DFT results

KHSeO3 [P-1] was studied in LDA, where its effective mass of electrons equals 1.67 mₑ.
Mg3TeSe2 [Immm] was studied in MS0, where its strong-absorption onset (α = 10 μm⁻¹) equals 3.645 eV, its 589 nm reflectivity equals 21.79 %, its refractive index at 589 nm equals 2.751, its extinction coefficient k at 589 nm equals 0.013, its refractive index at 193 nm equals 2.474 and its extinction coefficient k at 193 nm equals 2.126.
Sr2SI2 [P-3m1, trigonal] was studied in r²SCAN+D3(BJ), where its volume per atom equals 37 Å^3/atom.
Within r2SCAN, CsNa2NbSe4 [I-42m] is found to have an E_f of -1.2 eV atom⁻¹.
V3Cr3RhGa [R3, rhombohedral] was studied in r2SCAN, where its average distance from each atom to its closest neighbor equals 2.386 angstrom, its cell length a equals 6.599 angstrom, its cell length c equals 8.060 angstrom and its mean distance d_avg of the 14 nearest atoms from the Cr site equals 2.706 angstrom.
Ba4Au2SbP [P2/m] (on the lattice of Ba4Au2AsP) was studied in PBEsol (remark: doubtful: the gap is so narrow that the bands may be crossed or inverted), where its theoretical band gap Eg equals 0.1 eV.
Within PET-OMat-S (machine-learned potential), Mg5SnS5Se [Pm, monoclinic] is found to have a volume per atom of 20 Å^3/atom.
Within PET-OMat-S (machine-learned potential), Y2Hf3ZrRh6 [I4mm, tetragonal] is found to have an E_f of -0.9 eV atom⁻¹.
AlBN2 [Aem2] was studied in r²SCAN+rVV10, where its cell length a equals 5.783 angstrom, its b equals 5.923 angstrom, its cell length c equals 4.712 angstrom, its ρ equals 2.708 g/cm3 and its average distance from each atom to its closest neighbor equals 1.546 angstrom.
ScNbZn4 [F-43m, cubic] was studied in PBEsol, where its mean density of states in a window of roughly ±0.2 eV centred on EF equals 1.449 states/eV per atom.
Within PBEsol, Co4Ni3 [Cm, monoclinic] is found to have a ρ of 9.430 g/cm3, an average distance from each atom to its closest neighbor of 2.431 angstrom, a cell length a of 7.724 angstrom, a b of 3.470 angstrom, a cell length c of 5.466 angstrom and a ∠(a, c) of the conventional cell of 98.11 deg.
MgPd6Ga [P4/mmm, tetragonal] was studied in MACE-MPA-0 (machine-learned potential) (remark: without LO-TO splitting), where its highest Γ-point phonon frequency equals 234 1/cm.
Ta3Ti2W3 [Immm, orthorhombic] (-0.8% [001] uniaxial strain) was studied in EAM (force field), where its volume per atom equals 17 Å^3/atom.
HfTi7O16 [P1] (-1% uniaxial strain along [001]) was studied in r2SCAN, where its direction-averaged hole mass mh (harmonic mean) equals 1.609 mₑ, its elastic strain energy equals 0.658 meV per atom and its σ (uniaxial, tension positive) equals -1.713 GPa.
V2PdPtGe2 [Pmc21, orthorhombic] was studied in PBEsol (remark: not the ground state), where its volume per atom equals 14 Å^3/atom.
Within WC, a freestanding sheet of InGaSSe (in-plane strain: +1.5%, biaxial) is found to have a valence band maximum below the vacuum level of 5.4 eV.